DFT results

The (110) surface of CuGe₂N₃ (Cmc2₁, No. 36) was studied in PET-MAD, where its adsorption energy of whole NH3 by a learned potential, which relaxed the structures equals -1.62 eV.

The (001) surface of CoSc₅S₄ (I4/m, No. 87) was studied in PET-MAD, where its adsorption energy of whole NH3 by a learned potential, which relaxed the structures equals -0.91 eV.